| formula | symmetry | case | theory | remark | result |
|---|---|---|---|---|---|
| Hf-doped 2H-WSe2 (P63/mmc) with 4.17% of W sites substituted (6.7×10²⁰ cm⁻³) | - | bulk layered crystal, periodic array of neutral dopants, at the undoped r2SCAN+rVV10 lattice, no spin-orbit coupling | LAK on r2SCAN+rVV10 geometries | not checked against measurements; one dopant per cell can't show mixed charge states | number of mobile holes per impurity atom 2 |
| oxygen interstitial in low-density a-InGaZnO4 with a density of 5.53 g cm⁻³ | - | at a site where it rests at charge 0 as a peroxide ion, with O bonded to Zn at 2.00 Å, In at 2.16 Å, and O bonded to Zn at 2.06 Å, Zn at 2.11 Å, In at 2.28 Å | HSE06 (relaxed in HSE06) | a learned potential made the glass; not checked against measurements, and a related check on crystals missed; one site in one model; includes a lasting rearrangement of the glass | correlation energy U -0.85 eV |
| β-gallia | - | substitutional Al impurity at the Ga site paired with a substitutional Ti impurity at the Ga site, charge 0, spin 1/2, on the Ga site with 6 O at a mean 2.00 Å and the Ga site with 6 O at a mean 2.00 Å, about C1 symmetry, nucleus: Al with 6 O at 1.87 to 2.00 Å, part of the defect, 3.04 Å from the atom with the most spin | HSE06 hybrid DFT | rough, as it's sensitive to the k-mesh; the isotropic part lacks core polarization | principal ²⁷Al hyperfine coupling of smallest magnitude 22.5 MHz; intermediate-magnitude principal component of A(²⁷Al) 22.8 MHz; ²⁷Al principal hyperfine constant Aii (largest in magnitude) 25.8 MHz |
| gaseous Hdmamp | - | name: 1-dimethylamino-2-methyl-2-propanol | G0W0@ωB97X-D3(BJ)//ωB97X-D3(BJ) | - | binding energy of occupied level 13, counted from the highest, with levels of like energy grouped 18.7 eV; binding energy of occupied level 14, counted from the highest, with levels of like energy grouped 20.0 eV |
| rearranged form of amorphous HfO2 with F, then modified (O replaced by 2 F: 1.7 per nm²) | - | recoil ejection of HfF from the surface, kick along the outward normal to the group HfF as a whole, which has 1 Hf-O and 6 Hf-F bonds to the surface and whose Hf lies 1.76 Å below the highest atom, 1.19 nm² cell at 0 K, one trajectory after a recoil of 16.27 eV, the departing fragment being the kicked atoms with any ligands that hung on them, less any that have broken away | r2SCAN molecular dynamics | may be off, as the trajectory didn't conserve energy well; a learned potential made the glass | sphere-integrated spin magnetization of the escaping fragment at 14.39 fs 0.00 Bohr magnetons; sphere-integrated spin magnetization of the escaping fragment at 28.76 fs 0.00 Bohr magnetons; sphere-integrated spin magnetization of the escaping fragment at 43.95 fs 0.00 Bohr magnetons; sphere-integrated spin magnetization of the escaping fragment at 63.66 fs 0.00 Bohr magnetons; sphere-integrated spin magnetization of the escaping fragment at 88.55 fs 0.00 Bohr magnetons; sphere-integrated spin magnetization of the escaping fragment at 115.1 fs 0.00 Bohr magnetons |
| gaseous MoCl4Br | - | name: bromotetrachloromolybdenum | binary-encounter-Bethe (BEB) theory on G0W0 levels//ωB97X-D3(BJ) | not checked against measurements | total electron impact ionisation cross-section at 70 eV 22.8 Å²; total electron impact ionisation cross-section at 100 eV 21.7 Å²; total electron impact ionisation cross-section at 200 eV 16.7 Å²; total electron impact ionisation cross-section at 500 eV 9.55 Å²; total electron impact ionisation cross-section at 1000 eV 5.73 Å² |
| zircon-type hafnium orthosilicate | - | substitutional Al impurity at the Si site paired with a substitutional Ti impurity at the Hf site, charge +1, spin 1, about C1 symmetry, nucleus: O with 1 Al at 1.76 Å, 1 Ti at 1.95 Å and 1 Hf at 2.81 Å, 2.89 Å from the atom with the most spin | HSE06 hybrid DFT | - | smallest-magnitude principal value of the ¹⁷O hyperfine tensor 15.3 MHz; intermediate-magnitude principal value of the ¹⁷O hyperfine tensor 19.1 MHz; oxygen-17 hyperfine interaction tensor eigenvalue farthest from zero -128 MHz; A_iso^core(¹⁷O) 43.2 MHz |
| alpha-quartz germanium oxide | P3_121 | substitutional Al impurity at the Ge site paired with a substitutional F impurity at the O site, charge +1, spin 1/2, about C1 symmetry, nucleus: F with 1 Al at 1.77 Å and 1 Ge at 1.88 Å, part of the defect, 2.87 Å from the atom with the most spin | PBEsol on HSE06 geometries | HSE06, which gave the structure, may spread the hole too far | Voronoi spin population of the atom -0.001 electrons |
| CoAl | Pm-3m | under a constant hydrostatic tension of 2 GPa, in shear on (110) along [001], other stresses relaxed, stress and strain counted from the hydrostatic state | GGA-PBEsol | - | shear stress (true) at 21% applied shear strain 21.1 GPa; shear stress (true) at 24.5% applied shear strain 21.9 GPa; shear stress (true) at 28% applied shear strain 22.0 GPa; shear stress (true) at 31.5% applied shear strain 21.5 GPa |
| reaction cyclo[CCHCHCHCH]* → cyclo[CCCHCHCH]* + H* on Mo/N-terminated β-Mo2N(001) | - | - | r2SCAN+rVV10//rev-vdW-DF2 | not checked against measurements | reaction energy relative to isolated adsorbed species, without coadsorbate interactions -0.05 eV |
| the reaction O2* → 2 O* on Rh(100) | - | - | rev-vdW-DF2 | it probably has a faster way to split; the saddle is mainly another motion than the bond's breaking | d(O–O) at the saddle point for the bond being cleaved 1.38 Å; ν_imag of the transition state (magnitude, slab frozen) 91 cm⁻¹; Q_ads^TS (Bader, net) -0.67 e; ΔE_ZPE‡ for the forward reaction -0.01 eV |
| wurtzite gallium(III) nitride | - | interstitial Mo atom, charge +1, spin 1/2, about C3v symmetry, nucleus: Ga with 4 N at 1.92 to 1.95 Å, 4.13 Å from the atom with the most spin, mean of 3 alike | HSE06 hybrid DFT | the isotropic part lacks core polarization | smallest-magnitude principal value of the ⁶⁹Ga hyperfine tensor -5.18 MHz; ⁶⁹Ga principal hyperfine coupling constant (second largest in magnitude) -7.33 MHz; principal value of A(⁶⁹Ga) with the greatest magnitude -8.14 MHz |
| (111)-oriented SrF2 surface | - | reaction Sr(dmae)* + F* → Sr vacancy + SrF(dmae)(g) (dmae = 2-dimethylaminoethoxide) at a top Sr atom (originally bonded to 7 F), 1.29 nm² cell | rev-vdW-DF2//r2SCAN+rVV10 | not checked against measurements | ΔE_des of the etch product 6.12 eV |
| 2H-tungsten disulphide | P6_3/mmc | interstitial H atom, net spin 0 μB at charge +1 and 1 μB at charge 0, in a metastable form at charge +1 | r2SCAN + one-dimensional multiphonon theory with HSE06 coupling | one vibration describes it poorly; from an extrapolated curve; near or past the s-wave limit, so it only shows fast capture; such values missed their lab check badly, and real capture can be far faster | electron-capture cross section of the +1 charge state at 300 K, direct multiphonon process 1.1e-13 cm² |
| hydroxylated α-Al2O3(0001), with 15.3 bridging OH per nm² | - | band of the symmetric C-H stretch of CH2 bonded to C and Zn (one mode per cell) at the reacting site after the step O-SiMe3* + ZnEt2 → O-ZnEt* + SiMe3Et (earlier: SiMe3(NMe2) binds at O-H and loses NMe2 as HNMe2), 1.4 nm² cell | GGA-PBEsol | another conformer than in r2SCAN+rVV10; the product may have lower forms | bond length averaged over the stretching bonds 1.106 Å |
| HfZrO4 (hafnium zirconate) | Pc | substitutional W impurity at the Hf site paired with a vacancy on the O sublattice, polar orthorhombic phase, Hf and Zr in alternate (001) planes, charge +2, on the O site with 2 Hf at 2.13 to 2.25 Å and 2 Zr at 2.13 to 2.26 Å, atom: O with 1 W at 1.85 Å, 1 Hf at 2.27 Å and 1 Zr at 2.29 Å, 1.9 Å from the defect | r2SCAN meta-GGA | the ground state's spin is unsure | ground-state q_Bader(O) -1.18 e; defect-induced change in the Bader charge on oxygen 0.14 e |
| CuAl2 (copper dialuminide) | I4/mcm | C16 structure, in shear on (110) along [001], other stresses relaxed | r2SCAN meta-GGA | - | stored elastic energy under 21% shear deformation 61.7 meV/atom; stored elastic energy under 22.8% shear deformation 73.2 meV/atom |
| (111) face of TiN with NH filling all positions of the missing next nitrogen layer | - | surface Ti atom (bonded to 3 N, and to 2 F of the adsorbate; 1.0 Å above the adsorbate-free surface's top heavy atom) beside reacted F2 (split into 2 × F (on Ti)), coverage 1.08 per nm² | RPBE ΔSCF on r2SCAN+rVV10 geometries | its lab check passed, but had no case like this; an idealized termination; other products may be lower | Ti 2p3/2 binding energy shift relative to the substrate peak 1.37 eV |
| Ga7AlAs8 | F-43m | substitutional Na impurity at the Al site, an ordered alloy | r2SCAN meta-GGA | - | minimum Na–As interatomic distance in charge state 0 2.64 Å; Δr(Na) from the lattice site, q = 0 0.47 Å; minimum Na–As interatomic distance in charge state -1 2.62 Å; Δr(Na) from the lattice site, q = -1 0.48 Å |
| GeSe2 with an amorphous structure | - | reaction Ge-Se + HF → Ge-F + H-Se of one molecule with one Ge-Se bond, mean over 3 typical bonds | PBE0-D3(BJ) on r2SCAN+rVV10 geometries | barely checked against measurements; a learned potential made the glass; probably about 0.2 eV too low, to judge by coupled cluster on molecules; a higher saddle may lie on the way; at some sites it includes a lasting rearrangement of the glass | transition-state energy relative to the gas-phase molecule and pristine glass 1.17 eV |
| complex of TaH2(CH3)Cl2 with AlH2(CH3) formed when TaH(CH3)2Cl2 and AlH3 exchange ligands in the gas phase | - | singlet | PW6B95-D3(BJ)//ωB97X-D3(BJ) | not checked against measurements | relative enthalpy at 298 K (vs. separated reactants) -114.1 kJ/mol |
| elemental silicon-I | - | substitutional S paired with an interstitial O atom, net spin 0 μB at charge +2 and 1 μB at charge +1 | HISS + one-dimensional multiphonon theory with HSE06 coupling | such values missed their lab check badly, and real capture can be far faster | direct multiphonon hole capture cross-section at 300 K, charge state +1 3.9e-20 cm² |
| interstitial O in amorphous In-Ga-Zn oxide (In:Ga:Zn = 1:3:2) | - | at a site where it rests at charge 0 as a peroxide ion, with O bonded to Ga at 1.88 Å, Zn at 2.05 Å, and O bonded to Zn at 2.13 Å, In at 2.21 Å, Fermi level at the conduction band minimum, against ½O2 | HISS | a learned potential made the glass; not checked against measurements, and a related check on crystals missed; one site in one model; includes a lasting rearrangement of the glass | energy required to form the defect in charge state 0 0.93 eV; energy required to form the defect in charge state -2 -2.25 eV |
| 2×1-reconstructed Ge(100) with each dimer atom terminated by one H | - | reaction Ge-H* + GaMe3 → Ge-Me* + GaHMe2 (ligand's swap with surface hydrogen), 1.28 nm² cell | RPBE//r2SCAN+rVV10 | not checked against measurements | Ea (relative to the adsorbed state) 1.24 eV; energy of the transition state above the separated reactants 1.61 eV; reverse barrier from the adsorbed products 1.04 eV; ΔE‡_overall, largest rise from any state to a subsequent one, desorption step included 1.61 eV |